DFT results

| compound | space group | system | method | E$_f$ [eV atom⁻¹] |
|---|---|---|---|---|
| Ti0.103Zr0.897S2 | P-3m1 | random alloy | r²SCAN+rVV10 | -1.8 |
| NiAl0.233Zn0.767 | Pm-3m | random alloy | r2SCAN meta-GGA | -0.3 |